Formula; Functional; Length of the newly formed H–C bond in the second product [angstrom]; MBO(H–C) for the new bond in the second product
gas-phase protolysis Pt(CH3)(NH2)2Cp + NH3 → Pt(NH2)3Cp + CH4; ωB97X-D3(BJ); 1.10; 1.00